DFT results

Crystal	Space group	Case	Method	Remark	Result	experiment
Hf₂Se₃Te	P3m1	uniaxial [11̄00] strain of -2.25%	DFT-LDA	-	mean density of states in a window of roughly ±0.2 eV centred on E_F 0.197 states/eV per atom	-
Ta3Pt	Pm-3n	-	r2SCAN meta-GGA	-	mean density of states in a window of roughly ±0.2 eV centred on E_F 1.173 states/eV per atom; Voigt–Reuss–Hill shear modulus 109.2 GPa; Young's modulus (Voigt–Reuss–Hill average) 284.5 GPa; c11 464.9 GPa; c12 129.0 GPa; c44 81.23 GPa	-
ScCo₄Zn	F4̄3m	uniaxial [111] strain of +4.5%	HSE06 hybrid DFT	-	mean density of states in a window of roughly ±0.2 eV centred on E_F 0.383 states/eV per atom; spin polarisation near the Fermi level 2.52 %; largest local spin magnetic moment μ_spin 2.103 μ_B; strain energy per atom 12.29 meV atom⁻¹; uniaxial tensile stress (negative in compression) -0.408 GPa	-
Ni₂Te	Cmcm	+1.5% (010) biaxial strain, out-of-plane dimension fixed	DFT-LDA	-	mean density of states in a window of roughly ±0.2 eV centred on E_F 1.188 states/eV per atom; strain energy per atom 3.750 meV atom⁻¹; avg. in-plane stress (+ = tension) 2.198 GPa	-
InPd₅As	P4/mmm	-	PBEsol+SOC	-	mean density of states in a window of roughly ±0.2 eV centred on E_F 0.159 states/eV per atom	-
W2Mo3N5	P-6m2	-	DFT (PBEsol)	-	mean density of states in a window of roughly ±0.2 eV centred on E_F 0.559 states/eV per atom	-
PdSn₂	Fm3̄m	-	vdW-DF2	-	mean density of states in a window of roughly ±0.2 eV centred on E_F 0.503 states/eV per atom; mean carrier speed at the Fermi energy 9.151 10⁵ m/s; Voigt–Reuss–Hill shear modulus 11.20 GPa; Young's modulus (Voigt–Reuss–Hill average) 31.39 GPa; c11 74.38 GPa; c12 42.23 GPa	-
L12 Fe3Pt	Pm-3m	+3% biaxial strain in the (111) plane	HSE06 hybrid DFT	-	mean density of states in a window of roughly ±0.2 eV centred on E_F 0.265 states/eV per atom; spin polarisation near the Fermi level -31.88 %; largest local spin magnetic moment μ_spin 3.279 μ_B	unstrained Fe3Pt (Cu3Au type, Pm-3m): ordered moment = 2.7 μB (for Fe, 4.2 K, atomically ordered)
HfNbP₂	R3m	-	r2SCAN meta-GGA	-	mean density of states in a window of roughly ±0.2 eV centred on E_F 0.534 states/eV per atom; mean carrier speed at the Fermi energy 4.342 10⁵ m/s; orientationally averaged unscreened plasma frequency 4.170 eV; ħω_p,ab 3.983 eV; Drude plasma energy ħω_p along the c axis 4.520 eV; bulk resistivity × MFP, directional mean 12.98 10⁻¹⁶ Ω m²	-
V₃Mo₂	I4/mmm	-	vdW-DF3-opt1	-	mean density of states in a window of roughly ±0.2 eV centred on E_F 0.958 states/eV per atom	-
ScZnGaIn	Pmmm	-	mBEEF	-	mean density of states in a window of roughly ±0.2 eV centred on E_F 0.305 states/eV per atom; mean carrier speed at the Fermi energy 8.258 10⁵ m/s	-
Heusler ZrPd₂Al	Fm3̄m	+3% (001) biaxial strain, out-of-plane dimension fixed	DFT (PBEsol)	-	mean density of states in a window of roughly ±0.2 eV centred on E_F 0.705 states/eV per atom; mean carrier speed at the Fermi energy 3.906 10⁵ m/s; strain energy per atom 28.78 meV atom⁻¹; avg. in-plane stress (+ = tension) 8.843 GPa	-
HfSnS₂Te₂	P3m1	-	HSE06+D3(BJ)	-	mean density of states in a window of roughly ±0.2 eV centred on E_F 0.099 states/eV per atom; Voigt–Reuss–Hill shear modulus 22.32 GPa; Young's modulus (Voigt–Reuss–Hill average) 56.49 GPa; c11 99.34 GPa; c12 35.62 GPa; c13 21.26 GPa	-
Pt₄Si₃Ge	R3m	-	MS-PBEl	doubtful	mean density of states in a window of roughly ±0.2 eV centred on E_F 0.191 states/eV per atom	-
TlCu₂Bi	Pmmn	-	HSE06 hybrid DFT	-	mean density of states in a window of roughly ±0.2 eV centred on E_F 0.301 states/eV per atom	-
Mo3Cu	P2/m	-	r²SCAN+SOC	-	mean density of states in a window of roughly ±0.2 eV centred on E_F 0.713 states/eV per atom; mean carrier speed at the Fermi energy 4.145 10⁵ m/s	-
SrAu₂	Fd3̄m	-	DFT-LDA	-	mean density of states in a window of roughly ±0.2 eV centred on E_F 0.646 states/eV per atom	-
Sc₂AsTe	P6₃/mmc	-	DFT-LDA	-	mean density of states in a window of roughly ±0.2 eV centred on E_F 0.509 states/eV per atom	-
HfZr2TiN4	Cmmm	-	DFT-LDA	-	mean density of states in a window of roughly ±0.2 eV centred on E_F 0.395 states/eV per atom	-
ZrPt₂Ag	I4/mmm	-	LDA (VWN)	-	mean density of states in a window of roughly ±0.2 eV centred on E_F 0.368 states/eV per atom; mean carrier speed at the Fermi energy 5.618 10⁵ m/s	-
MoIr	P4/mmm	cell parameters taken from VIr	DFT-LDA	-	mean density of states in a window of roughly ±0.2 eV centred on E_F 0.460 states/eV per atom; mean carrier speed at the Fermi energy 7.856 10⁵ m/s	-
Ti₂ZnGe₃	Amm2	(100) in-plane biaxial strain of +2%	TASK	-	mean density of states in a window of roughly ±0.2 eV centred on E_F 0.439 states/eV per atom	-
Zr₆PdSb	Pm3̄	cell parameters taken from Ti₆PdSb	r²SCAN-L	doubtful	mean density of states in a window of roughly ±0.2 eV centred on E_F 0.542 states/eV per atom	-
TiCo₂Ni	P4/mmm	-	r²SCAN+SOC	doubtful	mean density of states in a window of roughly ±0.2 eV centred on E_F 0.517 states/eV per atom; largest local spin magnetic moment μ_spin 1.322 μ_B; largest orbital moment magnitude on any atom 0.061 μ_B	-